Calculated properties

Within r²SCAN on HSE06 geometries, Ag on Ti's site in tetragonal SrTiO3 [I4/mcm] (charge 0, spin 1/2, about C1 symmetry, nucleus: Ag with 6 O at 1.97 to 2.11 Å, part of the defect and with the most spin) (remark: transition-metal guests' couplings missed their lab check; this charge is never the stable one; some of the distortion may be the host's own; the orbital term is left out, and may be large) is found to have a ¹⁰⁷Ag dipolar hyperfine coupling T (A_∥ = a_iso + 2T) of -23.7 MHz.